Computed values

Formula	Space group	Method	Result
Sr2Ni4GeAs3	P-4m2	r2SCAN	interband ε2 (0.5 eV) 59; interband ε2 (0.75 eV) 34; interband ε2 (1 eV) 28; interband ε2 (1.25 eV) 17; interband ε2 (1.5 eV) 13; interband ε2 (2 eV) 9.2
TiTaGe2As2	P4mm	r2SCAN	interband ε2 (3 eV) 27; interband ε2 (5 eV) 16
LaRh4Se8	R-3m	r2SCAN	interband ε2 (3 eV) 11; interband ε2 (5 eV) 7.0
Ti2Nb4Mo3	P-3m1	r2SCAN	interband ε2 (3 eV) 19; interband ε2 (5 eV) 17